{"compound": "Sc3NaSb2O8", "space_group": "P-3m1", "method": "diffusion Monte Carlo on cohesion (with LDA's fixed nodes, against r²SCAN+rVV10)", "correction by diffusion Monte Carlo to the cohesive energy [eV per atom]": -0.26}
{"compound": "ScOBr", "space_group": "P4/nmm", "method": "HSE06", "theoretical least direct gap [eV]": 5.22}